Crystal & Symmetry & Case & Theory & ρ$_{ph}$(300 K) from r2SCAN with any SOC correction [μΩ·cm] & r2SCAN electron mean free path at room temperature, including any spin-orbit correction [nm] \\
\hline
Mg$_2$RhPdIn$_2$ & P$\bar{4}$m2 & spin-orbit: if heavy & phonons alone in r2SCAN, at 300 K & 8.49 & 16.4 \\